Computed values

According to DFT-PBEsol, a neutral Ga self-interstitial in LaYNi₄Ga₂ [P6̄m2, #187] (supercell size: 32 atoms, reference: pure elements) has a defect formation energy of 0.3 eV.

According to DFT (r2SCAN), the (110) surface of SnCoGe [F4̄3m, #216] (slab thickness = 6.2 Å) (remark: doubtful: the k-mesh, or the interpolation on it, may be too coarse) has a density of states within about 0.2 eV of the Fermi level of 0.702 states/eV per atom.

At the r²SCAN+D3(BJ) level, PtSnTa2Se8 [P3m1] shows a density of states within about 0.4 eV of the Fermi level of 0.311 states/eV per atom.

According to hybrid DFT (HSE06), a neutral S self-interstitial in MgZn₂S₃ [I4̄m2, #119] (supercell size: 30 atoms, reference: pure elements) (remark: doubtful: it includes the strain energy of another functional's geometry) has a defect formation energy of 1.6 eV.